Simulation summary

adsorbed NH₃ on the rhodium (211) surface already bearing 1.7 methylcyclopentadienyl groups per square nanometer, slab cell with a surface area of 1.78 nm² by rev-vdW-DF2 (remark: the layer has a lower arrangement that the search missed) => shortest interfacial N–Rh bond, adsorbate N to surface Rh 2.15 Å, N–H bond length in the adsorbate 1.02 Å